Computed values

At the transition-state theory on ωB97M-V//r2SCAN+rVV10 level, the reaction O-[C5H13O2Si]* + Hf(NEtMe)4 → O-Hf(NEtMe)3* + [C5H13O2Si]NEtMe (Hf(NEtMe)4 = tetrakis(ethylmethylamido)hafnium) at a full inhibitor layer of trimethoxy(propyl)silane (bound by Si(nPr)(OMe)3 + H* → SiC5H13O2* + CH4O; 2.8 per nm²), less one molecule per cell, on amorphous SiO<sub>2</sub> with 4.1 OH/nm² (at a gas pressure of 10 Pa, in a 1.45 nm² simulation cell) (remark: not checked against measurements; crowded by its periodic images; one patch of a glass that a learned potential made; the slab has a lower form; with estimated vibrations) shows a log10 of the net rate per site in s⁻¹, ignoring competing reactions (150 °C) of -18.3, a log10 of the net rate per site in s⁻¹, ignoring competing reactions (250 °C) of -16.3 and a log10 of the net rate per site in s⁻¹, ignoring competing reactions (350 °C) of -14.9.

At the DFT (r2SCAN) level, an O atom (bonded to 2 In and 2 Ga; 3.41 Å from the defect) at an O vacancy (charge +2; the missing O was bonded to 1 In, 1 Ga and 2 Zn; nearest metals Ga at 1.9 Å, In at 2.1 Å, Zn at 2.5 Å, Zn at 2.5 Å and In at 3.7 Å) in amorphous InGaZnO<sub>4</sub> quenched at 3 K/ps (remark: not checked against measurements; a learned potential made the glass; without the cell's charged background, about 0.2 eV higher per unit of positive charge; with the core hole its sign may differ) shows an initial-state O 1s binding-energy shift (relative to its element's mean in the defect-free film) of 0.00 eV and an initial-state O 1s binding-energy shift (relative to the same atom without the defect) of 0.04 eV.

According to r2SCAN+rVV10, the reaction Ru(tmm)(CO)3 → Ru(tmm)(CO)2* + CO* (Ru(tmm)(CO)3 = tricarbonyl(trimethylenemethane)ruthenium) at a full inhibitor layer of methanethiol (bound by MeSH → CH3S* + ½ H2; 6.3 per nm²), less one molecule per cell, on bare Ru(0001) slab (lateral cell area: 1.57 nm²) (remark: the inhibitors move aside, over an unknown barrier) has a reacting Ru-C distance at the transition state (shorter of two) of 1.94 Å, a reacting Ru-C distance at the transition state (longer of two) of 2.53 Å and a reacting Ru-Ru distance at the transition state of 2.77 Å.